First-principles data

Within r²SCAN+rVV10, the (100) surface plane of orthorhombic Zn₂MgO₃ (space group Cmc2₁) is found to have an IP of 6.50 eV.
Within r2SCAN meta-GGA, cubic AlAg₂Sc (space group Fm3̄m) is found to have a calculated density of 6.77 g/cm³, an energy above the convex hull of competing phases of -11 meV atom⁻¹, a cohesive energy per atom of 3.67 eV/atom and an electronic density of states at the Fermi level N(E_F) of 0.37 per eV per atom.
Within HSEsol, La11CeAu12Bi16 (space group P-4) is found to have a volume per atom of 26.8 Å3/atom.
In the lab, SnTe (cubic, Fm-3m) shows a density of 6.407 g/cm³ (polycrystal, main phase of sintered pellet with SnO2 and Te, powder XRD Rietveld). orthorhombic SnTe (space group Cmcm) was studied in optB86b-vdW, where its calculated density equals 6.47 g/cm³ and its energy above the convex hull of competing phases equals 33 meV atom⁻¹.
ZrTiAl (space group P63/mmc) (no spin) was studied in r2SCAN meta-GGA, where its volume per atom equals 18.7 Å3/atom.
monoclinic SnNiLa₂O₆ (space group P2₁/c) was studied in r2SCAN meta-GGA, where its calculated density equals 7.09 g/cm³, its energy above the convex hull of competing phases equals 6 meV atom⁻¹ and its cohesive energy per atom equals 5.96 eV/atom.
Within r²SCAN+U+rVV10, MnMoTeO6 (space group P21212) is found to have a sliding barrier ΔE_slide of 23.29 meV/Å².
rhombohedral GaCu₂Fe₂ (space group R3̄m) was studied in r2SCAN meta-GGA, where its calculated density equals 8.38 g/cm³, its energy above the convex hull of competing phases equals 104 meV atom⁻¹, its cohesive energy per atom equals 3.99 eV/atom and its electronic density of states at the Fermi level N(E_F) equals 0.30 per eV per atom.